{"compound": "Zr₂TaC₂", "space_group": "C2/c, no. 15", "system": "constrained to the Ti₂TaC₂ lattice", "method": "DFT-r2SCAN", "ρ(300 K) [uOhm cm]": 21.8}
{"compound": "ordered MgSe₀.₂₅Te₀.₇₅", "space_group": "I4̄2m, no. 121", "system": "(001) biaxial strain, ε = -1.6%", "method": "DFT-r2SCAN", "remark": "without LO-TO splitting", "top zone-centre optical mode [cm-1]": 303}